Computed values

crystal  symmetry  case  theory  remark  result
Bi2Sb2SeSTe4  #8  -  r2SCAN  -  enthalpy of formation -0.2 eV atom⁻¹
Mo2W2S5Se3  #156  V_W^0 (site 1 of 2), 36-site supercell  LDA  doubtful  total spin magnetic moment of the cell 0.000 μ_B